First-principles data

When Ti3Pt (Pm-3n, cubic) is calculated with DFT (LDA), the DOS within ~0.2 eV of E_F is 1.188 states/eV per atom.
We ran HSEsol on Zr2N (I4_1/amd, tetragonal) (+1.5% (001) biaxial strain) and found that its DOS within ~0.2 eV of E_F is 0.327 states/eV per atom, its total energy per atom referenced to zero strain is 9.035 meV per atom and its mean biaxial stress (tension positive) is 5.798 GPa.
We ran OFR2 on NiAu2CuSn2 (Immm, orthorhombic) (uniaxial strain ε = +1.5% along [001]) and found that its DOS within ~0.2 eV of E_F is 0.431 states/eV per atom.
We ran DFT-r2SCAN on Ti2MoNi (Fm-3m, cubic) (in the Ti2MoAl lattice) and found that its DOS within ~0.2 eV of E_F is 0.481 states/eV per atom, its ⟨v_F⟩ is 3.369 10⁵ m/s, its spin polarisation in the vicinity of the Fermi level is 19.92 %, its maximum site-projected spin moment is 0.348 Bohr magnetons, its direction-averaged Drude plasma frequency is 3.063 eV and its (ρλ)_avg over directions is 21.82 10⁻¹⁶ Ω m².
We ran DFT-PBEsol on BaNbAuAs2 (I-4m2, tetragonal) and found that its DOS within ~0.2 eV of E_F is 0.877 states/eV per atom, its shear modulus (VRH average) is 26.37 GPa, its VRH-averaged elastic modulus E is 70.01 GPa, its elastic stiffness coefficient c11 is 110.6 GPa, its elastic stiffness coefficient c12 is 74.82 GPa and its elastic stiffness coefficient c13 is 44.68 GPa.
We ran DFT-HSE06 on Mo3GeSi2 (P4/mmm, tetragonal) and found that its DOS within ~0.2 eV of E_F is 0.862 states/eV per atom.
We ran HSEsol+SOC on SnPbSi (P-3m1, trigonal) and found that its DOS within ~0.2 eV of E_F is 0.135 states/eV per atom.
When SrAgIn (Imm2, orthorhombic) is calculated with DFT (LDA), the DOS within ~0.2 eV of E_F is 0.582 states/eV per atom.